Computed values

1. zinc-blende GaN in F-43m, +3% biaxial strain in the (110) plane: r²SCAN total energy per atom referenced to zero strain 26.00 meV atom⁻¹, average in-plane normal stress (+ tensile, − compressive) 11.81 GPa
2. monoclinic YLaRbKTe4 in P2/m, biaxially strained by +1.6% in the (001) plane: SOGGA total energy per atom referenced to zero strain 2.927 meV atom⁻¹, average in-plane normal stress (+ tensile, − compressive) 0.806 GPa
3. tetragonal V-Ru-Zn compound V2Ru3Zn in P4/mmm, [001] axis strained uniaxially by -1.6%: HSE total energy per atom referenced to zero strain 3.204 meV atom⁻¹, uniaxial tensile stress (negative in compression) -4.753 GPa
4. monoclinic CdSbO2F in P21/m, +1% equibiaxial strain in (100), other strain components zero: LDA total energy per atom referenced to zero strain 1.940 meV atom⁻¹, average in-plane normal stress (+ tensile, − compressive) 2.010 GPa
5. monoclinic zirconium sulfide (ZrS3) in P21/m, [100] axis strained uniaxially by +1%: r2SCAN+D3(BJ) total energy per atom referenced to zero strain 0.661 meV atom⁻¹, uniaxial tensile stress (negative in compression) 1.006 GPa
6. matlockite-type BaFCl in P4/nmm, [001], [110] shear strain component = +3.6%: GGA-PBEsol total energy per atom referenced to zero strain 1.876 meV atom⁻¹, shear stress component 0.743 GPa
7. tetragonal calcium magnesium sulfide (CaMgS2) in P4/mmm, biaxially strained by +2.4% in the (001) plane: PET-MAD-S 1.6 (machine-learned potential) total energy per atom referenced to zero strain 10.67 meV atom⁻¹, average in-plane normal stress (+ tensile, − compressive) 3.256 GPa
8. zinc-blende CdSe in F-43m, biaxially strained by +3% in the (111) plane: GGA-PBEsol total energy per atom referenced to zero strain 12.66 meV atom⁻¹, average in-plane normal stress (+ tensile, − compressive) 2.438 GPa